When the ZnMgSbN₃(010) surface (Cmc2₁) is calculated with r²SCAN+rVV10, the valence band maximum below the vacuum level is 4.0 eV.
When the PrLiSiO₄(100) surface (I-4) is calculated with r2SCAN (remark: 4f levels left out), the valence band maximum below the vacuum level is 6.6 eV.